Computed values

Within PBEsol, ZrSnO₃ (space group R3m) (-0.5% biaxial strain parallel to (0001)) is found to have a volume per atom of 14.4 Å3/atom.
LuBiAl2O6 (space group R3) (+2.4% biaxial strain in the (0001) plane, other dimensions held) was studied in HSE06@PBE, where its calculated bandgap energy equals 4.19 eV.
MnAg₂GeO₄ (space group Pc) was studied in PBE+U, where its maximum atom-resolved spin moment equals 4.580 μB.
Within PBEsol, AlB2-type NbB₂ (space group P6/mmm) (remark: without LO-TO splitting) is found to have a highest optical phonon frequency at Γ of 815 cm⁻¹.
GaCu₂Ag₃Ni₂ (space group Pmmm) (-1% biaxial strain parallel to (001)) was studied in PBE, where its density of states at the Fermi level equals 0.306 states/eV per atom and its E_strain equals 1.001 meV atom⁻¹.
Within PBEsol, AlScN₂ (space group I4₁/amd) is found to have a volume per atom of 9.9 Å3/atom.
Within PBE0@PBE, NaLaHf2O6 (space group P4/mmm) is found to have a calculated bandgap energy of 6.08 eV.
Within PBEsol, Zr₂CN (space group P4/mmm) (P4/mmm chemical order, 22% hetero-pairs) (remark: doubtful: it includes the strain energy of another functional's geometry) is found to have an energy relative to the ordered P4mm structure of 16.24 meV atom⁻¹.
Within PBE, YInSi2O7 (space group C2) is found to have a directionally averaged hole effective mass (harmonic mean) of 2.529 m₀.
Zn2SSe (space group Cm) was studied in PBEsol, where its volume per atom equals 20.7 Å3/atom.
Within MACE-MPA-0 (machine-learned potential), InGaSe3 (space group R32) (remark: without LO-TO splitting) is found to have a highest optical phonon frequency at Γ of 192 cm⁻¹.
Within PBE, TlYSSe (space group R3m) is found to have a formation enthalpy of -1.45 eV/atom.
Within PET-MAD-S 1.6 (machine-learned potential), Nb₃HfS₈ (space group C2/m) (remark: doubtful: it includes the strain energy of another functional's geometry) is found to have an energy relative to the ordered P3̄m1 structure of -0.184 meV atom⁻¹.
VZnSrO₄ (space group I4mm) was studied in PET-OMat-S (machine-learned potential), where its lowest ω_opt(Γ) (< 0 if imaginary) equals -104.8 cm⁻¹.
TaNb (space group Pm-3m) was studied in MACE-MPA-0 (machine-learned potential), where its Voigt–Reuss–Hill shear modulus equals 20.14 GPa, its Hill-averaged Young's modulus equals 58.17 GPa, its C11 equals 230.2 GPa, its C12 equals 145.8 GPa, its C44 equals 11.65 GPa and its Poisson's ratio (Voigt–Reuss–Hill average) equals 0.444.
cerussite (PbCO₃) (space group Pnma) (under biaxial strain of +2% in the (001) plane, other dimensions fixed) was studied in PBE, where its mean distance to the closest neighbouring atom equals 1.560 Å, its d_min(Pb–first shell) equals 2.583 Å and its maximum first-shell bond length around lead equals 2.865 Å.
Zn₂AgAuLi₂ (space group P6̄m2) was studied in SevenNet-l3i5 (machine-learned potential), where its C44 equals 5.24 GPa, its Poisson's ratio (Voigt–Reuss–Hill average) equals 0.413, its longitudinal wave velocity of the polycrystalline aggregate equals 3.240 km/s, its polycrystalline transverse sound velocity equals 1.246 km/s and its ΘD (elastic) equals 166.4 K.
Within LDA, SnSi₉ (space group I4̄) (remark: doubtful: it includes the strain energy of another functional's geometry) is found to have a formation enthalpy of 0.04 eV/atom.
Within HSEsol, ZrHf₂GeO₈ (space group Pmm2) is found to have a calculated bandgap energy of 2.15 eV.
In experiments on GaS (P63/mmc), the highest zone-centre phonon is 359.9 cm⁻¹ (β, 298 K, A1g mode, Raman). beta-GaS (space group P63/mmc) was studied in PBE+D3(BJ) (remark: without LO-TO splitting), where its highest optical phonon frequency at Γ equals 368 cm⁻¹.
YLuO₃ (space group P3m1) was studied in PBEsol, where its C13 equals 106.1 GPa, its C33 equals 192.2 GPa, its C44 equals 91.64 GPa, its Poisson's ratio (Voigt–Reuss–Hill average) equals 0.358, its longitudinal wave velocity of the polycrystalline aggregate equals 5.270 km/s and its polycrystalline transverse sound velocity equals 2.480 km/s.
Within PBE+D3(BJ), PtW₃S₈ (space group P6̄m2) is found to have a formation enthalpy of -0.64 eV/atom.
Within PET-OMat-S (machine-learned potential), Ti4CoAl7 (space group Pmmm) (remark: not the ground state) is found to have a volume per atom of 15.4 Å3/atom.
NbZr₂N₃ (space group P3̄m1) was studied in PET-MAD-S 1.6 (machine-learned potential), where its formation enthalpy equals -1.70 eV/atom.